{"formula": "pseudomorphic cobalt on rhodium (110)", "xc": "RPBE", "remark": "the same calculation in r2SCAN+rVV10 missed its lab check on wetting", "energy per atom to add ML 1, referenced to strain-free bulk metal (negative if wetting) [eV]": 0.01, "energy cost per atom of growing monolayer 2 from strain-free bulk metal [eV]": 0.28, "areal energy cost of depositing the first monolayer from the bulk metal (negative if favorable) [J m⁻²]": 0.02, "cohesive energy per atom of the first monolayer on the substrate, including film–substrate bonding, vs. free atoms (positive = bound) [eV]": 4.34, "first-monolayer subsurface energy relative to the surface overlayer, per atom (negative if burial is favoured) [eV]": 0.10}
{"formula": "pseudomorphic W on clean TaC(100)", "xc": "r2SCAN+rVV10", "remark": "this method missed its lab check on wetting", "energy per atom to add ML 1, referenced to strain-free bulk metal (negative if wetting) [eV]": 2.02, "energy cost per atom of growing monolayer 2 from strain-free bulk metal [eV]": -0.42, "energy cost per atom of growing monolayer 3 from strain-free bulk metal [eV]": 0.33, "areal energy cost of depositing the first monolayer from the bulk metal (negative if favorable) [J m⁻²]": 3.27, "cohesive energy per atom of the first monolayer on the substrate, including film–substrate bonding, vs. free atoms (positive = bound) [eV]": 6.33}